LAK on r2SCAN geometries gives a Ga atom (bonded to 5 O; 3.62 Å from the defect) at an O vacancy (charge +2; the missing O was bonded to 1 In and 2 Ga; nearest metals In at 2.3 Å, Ga at 2.5 Å, Zn at 2.9 Å, Ga at 3.1 Å and Ga at 3.5 Å) in underdense amorphous InGaZnO4 of density 5.53 g/cm³ (remark: such values missed their lab check; a learned potential made the glass) a C_Q (e²qQ/h) of ⁷¹Ga of -18.3 MHz.